compound & system & theory & remark & result \\
\hline
reaction Ir(acac)3* → Ir(acac)2* + acac* on Ir(111) precovered with 3.7 CO per nm² & 1.61 nm² cell, acac: acetylacetonate & RPBE//rev-vdW-DF2 & any barrier to entering the layer is left out; DFT didn't follow the whole path & E$_{a}$,app (from the gas-phase reactant) 4.30 eV \\
the reaction Ru(acac)2(CO)2* → Ru(acac)2(CO)* + CO* on Ru(10-15) precovered with 4.1 CH3 per nm² & 1.69 nm² cell, acac: acetylacetonate & RPBE//rev-vdW-DF2 & any barrier to entering the layer is left out & E$_{a}$,app (from the gas-phase reactant) 1.54 eV \\
surface reaction H$_{2}$O$_{2}$_ads → OOH_ads + H_ads on Mo(110) with 1.7 × 10¹⁴ cm⁻² of preadsorbed C$_{6}$H$_{6}$ & 1.75 nm² of surface per periodic cell & RPBE//rev-vdW-DF2 & only an estimate, as no saddle converged; a reactant or product has no intact minimum & E$_{a}$,app (from the gas-phase reactant) 0.14 eV \\
the reaction Ru(CO)4* → Ru(CO)3* + CO* on Al-terminated RuAl(100) precovered with 7.4 CO per nm² & 1.07 nm² cell & optB88-vdW//rev-vdW-DF2 & the same calculation in rev-vdW-DF2 missed its lab check on clean surfaces' barriers & E$_{a}$,app (from the gas-phase reactant) -2.40 eV; change in transition-state energy from the clean surface, with both energies relative to the gas 0.68 eV \\
reaction Cu(hfac)(cod)* → Cu(cyclo[CH2CH2CHCHCH2CHCHCH])(hfac)* + H* on Al-terminated θ-CuAl2(001) precovered with 15.9 Al per nm² & 1.83 nm² cell, cod: 1,5-cyclooctadiene, hfac: hexafluoroacetylacetonate & rev-vdW-DF2 & this method missed its lab check on clean surfaces' barriers & E$_{a}$,app (from the gas-phase reactant) -1.33 eV; change in transition-state energy from the clean surface, with both energies relative to the gas 0.53 eV \\
(CH3)2NNH2* → CH3N(CH2)NH2* + H* on Rh(111) precovered with 9.9 CO/nm² & slab cell with a surface area of 1.01 nm² & RPBE//rev-vdW-DF2 & the layer rearranges into a higher form than its reference, and a lower one may exist; any barrier to entering the layer is left out & E$_{a}$,app (from the gas-phase reactant) 1.46 eV \\
the reaction MoH2Cp2* → MoHCp2* + H* on Si-terminated tetragonal MoSi2(112) precovered with 7.3 H per nm² & 1.65 nm² cell & r²SCAN+rVV10//rev-vdW-DF2 & the same calculation in rev-vdW-DF2 missed its lab check on clean surfaces' barriers; the surface itself rearranges; any barrier to entering the layer is left out & E$_{a}$,app (from the gas-phase reactant) -0.85 eV \\
reaction Co(EtCp)2* → Co(EtCp)* + (EtCp)* on Si-terminated CoSi2(111) precovered with 4.7 I per nm² & 1.49 nm² of surface per periodic cell & r²SCAN+rVV10//rev-vdW-DF2 & the same calculation in rev-vdW-DF2 missed its lab check on clean surfaces' barriers; DFT didn't follow the whole path & E$_{a}$,app (from the gas-phase reactant) 0.70 eV \\
elementary step CoH(PF$_{3}$)$_{4}$* → Co(PF$_{3}$)$_{4}$* + H* on CoSi(100) (Co/Si termination, N(CH$_{3}$)$_{2}$ precoverage 2.6 nm⁻²) & 1.56 nm² of surface per periodic cell & rev-vdW-DF2 & this method missed its lab check on clean surfaces' barriers & E$_{a}$,app (from the gas-phase reactant) -0.12 eV \\
the reaction SiCl3I* → SiCl3* + I* on Si/Ti-terminated C54-TiSi2(131) (axes a < b < c) & - & r²SCAN+rVV10//rev-vdW-DF2 & the same calculation in rev-vdW-DF2 missed its lab check; it probably has a faster way to split & E$_{a}$,app (from the gas-phase reactant) -2.03 eV \\